Calculated properties

Ag7Al2 (space group P-3m1) was studied in DFT-r2SCAN, where its reflectance (450 nm) equals 43 %, its reflectance (550 nm) equals 82 %, its reflectance (633 nm) equals 94 % and its reflectance (650 nm) equals 94 %.
W2Ru5AlB2 (space group P4/mbm) was studied in DFT-r2SCAN, where its reflectance (450 nm) equals 52 %, its reflectance (550 nm) equals 55 %, its reflectance (633 nm) equals 57 % and its reflectance (650 nm) equals 57 %.
Ta6W5Ga (space group Immm) was studied in DFT-r2SCAN, where its reflectance (450 nm) equals 51 %, its reflectance (550 nm) equals 55 %, its reflectance (633 nm) equals 59 % and its reflectance (650 nm) equals 59 %.
Within DFT-r2SCAN, ZrPd6Sn (space group P4/mmm) is found to have a reflectance (450 nm) of 63 %, a reflectance (550 nm) of 62 %, a reflectance (633 nm) of 57 % and a reflectance (650 nm) of 58 %.